DFT results

Q: What does SG4 give for Mo3B2 (P4/mbm)?
A: The near-Fermi-level density of states (DOS, window half-width ≈ 0.4 eV) is 0.525 states/eV per atom.

Task: estimate the DFT (PBEsol) result for a neutral aluminum monovacancy in Heusler TiFe₂Al (32 atoms/cell).
Answer: near-Fermi-level density of states (DOS, window half-width ≈ 0.4 eV) 0.839 states/eV per atom, spin polarization around the Fermi energy -54.27 %, total spin magnetic moment of the cell 10.47 Bohr magnetons and largest local spin magnetic moment μ_spin 1.347 Bohr magnetons

Task: estimate the r2SCAN meta-GGA result for the neptunium nickel silicide NpNi₂Si₂ (#139).
Answer: near-Fermi-level density of states (DOS, window half-width ≈ 0.4 eV) 0.998 states/eV per atom and largest local spin magnetic moment μ_spin 3.370 Bohr magnetons

Q: What does DFT-LDA give for the calcium nitride Ca₂N (#166)?
A: The near-Fermi-level density of states (DOS, window half-width ≈ 0.4 eV) is 0.315 states/eV per atom.

Q: What does r2SCAN meta-GGA give for a substitutional molybdenum impurity at the zirconium site (site 1 of 4) in ordered Zr₀.₆₂₅Ti₀.₃₇₅N (#35) (1 out of 10)?
A: The near-Fermi-level density of states (DOS, window half-width ≈ 0.4 eV) is 0.365 states/eV per atom.

Q: What does r2SCAN meta-GGA give for ordered Cs₀.₇₅Rb₀.₂₅Hg (#1)?
A: The near-Fermi-level density of states (DOS, window half-width ≈ 0.4 eV) is 0.677 states/eV per atom and the mixing enthalpy with respect to P1̄ CsHg and P1̄ RbHg is 1.985 meV atom⁻¹.

Task: estimate the DFT (PBEsol) result for a neutral carbon interstitial in niobium gold zinc carbide Nb₄AuZnC₂ (#187) (32 atoms/cell).
Answer: near-Fermi-level density of states (DOS, window half-width ≈ 0.4 eV) 0.428 states/eV per atom

Task: estimate the HSE06 hybrid DFT result for neutral interstitial xenon in yttrium telluride Y₈Te (#189) (27 atoms/cell).
Answer: near-Fermi-level density of states (DOS, window half-width ≈ 0.4 eV) 0.825 states/eV per atom